r2SCAN gives K on Ta's site in TaSi2 [P6222] (rich limits set by the pure elements or spontaneous vacancies, ignoring other compounds) (remark: not checked against measurements) a defect formation energy of dissolved K, Ta-rich chemical potentials, bulk K reference of 7.17 eV and a defect formation energy of dissolved K, Si-rich chemical potentials, bulk K reference of 5.80 eV.
optB88-vdW//rev-vdW-DF2 gives the elementary step SiH3Cl* → SiH3* + Cl* on the EtCp-precovered (3.4 per nm²) Si-terminated CoSi2(111) surface (periodic surface cell of 1.49 square nanometres) (remark: the same calculation in rev-vdW-DF2 missed its lab check on clean surfaces' barriers; the layer has a lower arrangement that the search missed; no saddle, and the path may rise further) a forward barrier on the proposed reaction coordinate, measured from the adsorbed reactant of 2.19 eV and a peak energy of the proposed reaction pathway with respect to the gaseous reactant of 1.73 eV.
PBE0-D3(BJ)/SMD//B3LYP-D4 gives the aqueous cleavage of the Si-O bond of Si(OH)F2-OH by HF with HCl (3 further explicit waters, etchant at 1 mol/L, its parts already together, associative path) (remark: this method missed its lab check) a Gibbs free energy change from the separated reactants to the product complex at 25 °C of 3.5 kJ mol⁻¹.
harmonic transition-state theory on rev-vdW-DF2 gives the Ni(CH2CHCH2)(CH2CHCH)–H bond-breaking step Ni(CH2CHCH2)2* → Ni(CH2CHCH2)(CH2CHCH)* + H* on Si-terminated NiSi2(111) with 2.6 N(CH3)2 nm⁻² preadsorbed (periodic surface cell of 1.15 square nanometres) (remark: this method missed its lab check on clean surfaces' barriers; may be too fast, as any rise to the separated fragments isn't counted) a log10 of the forward rate coefficient in s⁻¹ at 200 °C of 0.9, a log10 of the forward rate coefficient in s⁻¹ at 300 °C of 3.0, a log10 of the forward rate coefficient in s⁻¹ at 400 °C of 4.5 and a log10(reaction probability per collision from the gas) at 300 °C, site blocking by the layer ignored of 0.0.